Q: What does LDA give for PtSSe (P3m1) (P3m1 order with 20% unlike pairs) (remark: doubtful: it includes the strain energy of another functional's geometry)?
A: The energy relative to the P3m1 order with 60% unlike pairs is 2.730 meV/atom.